N diffusion along the (20-21)[1-210] symmetric tilt grain boundary in hcp Ru
functional: PBEsol
remark: the same calculation in r2SCAN missed its lab check
migration barrier of the interstitial N (along [1-210]): 0.96 eV
migration barrier of the interstitial N (along [10-1-4]): 2.34 eV

nitrogen diffusion in the Ir lattice
functional: r2SCAN+rVV10
remark: the same calculation in r2SCAN missed its lab check
migration barrier of the interstitial N: 2.28 eV

grain boundary diffusion of N in bcc W along the Σ3(112)[1-10] symmetric tilt boundary
functional: RPBE
remark: the same calculation in r2SCAN missed its lab check
migration barrier of the interstitial N (along [1-10]): 1.71 eV
migration barrier of the interstitial N (along [11-1]): 1.87 eV

N diffusion along the Σ5 (001) twist grain boundary in bcc Mo
functional: RPBE
remark: the same calculation in r2SCAN missed its lab check
migration barrier of the interstitial N (along [310]): 1.57 eV
migration barrier of the interstitial N (along [-130]): 1.57 eV

N diffusion along the coincidence interface of Ru(0001) with Ti(0001), commensurate 16:13 supercell, rotated 13.9°, with Ti strained 2.2%/2.2%
functional: r2SCAN
remark: this method missed its lab check; an idealized interface; the defect probably lies lower away from the interface
migration barrier of the interstitial N (along [2-1-10]): 0.44 eV
migration barrier of the interstitial N (along [01-10]): 0.44 eV